formula & space group & functional & CBM effective mass [m_e] \\
\hline
YNbO2(TeO3)2 & Cmce, no. 64 & r²SCAN & 4.50 \\
TlIn2Br2Cl & I4/mmm, no. 139 & r2SCAN+rVV10 & 0.32 \\
VO2 (vanadium oxide) & Pbca, no. 61 & r2SCAN+U & 1.10 \\
Sm3ReO7 (samarium rhenium oxide) & Amm2, no. 38 & r²SCAN & 5.90 \\
Rb2AgLuF6 (rubidium silver lutetium fluoride) & I4/m, no. 87 & r²SCAN & 0.55 \\
CsPaSe3 (cesium protactinium selenide) & Pm-3m, no. 221 & r2SCAN+rVV10 & 5.60 \\
KErSnCl6 (potassium erbium tin chloride) & P312, no. 149 & r2SCAN+rVV10 & 2.70 \\
C13H9BCl3N & P-1, no. 2 & r2SCAN+rVV10 & 2.30 \\
Cs3OBr & P6_3/mmc, no. 194 & r2SCAN+rVV10 & 0.38 \\
Na3Pm2AcS6 (sodium promethium actinium sulfide) & C2/m, no. 12 & r2SCAN+rVV10 & 0.56 \\
EuGaF6 & Fm-3m & r²SCAN & 13.00 \\
C6H10Cu2N20 & P21/c & r2SCAN+rVV10 & 25.00 \\